Crystal, Case, Theory, Remark, Transition level above valence band of amorphous InGaZn4O7 (+3/+1) [eV]
Sn_Zn + H near the interface of amorphous Al2O3 on amorphous InGaZn4O7, 0.3 Å into the a-InGaZn4O7 from interface 1, HISS, one site in one model; the glass itself may hold the carrier; its depth differs with its charge; the same calculation in HSE06 missed its lab check, 2.51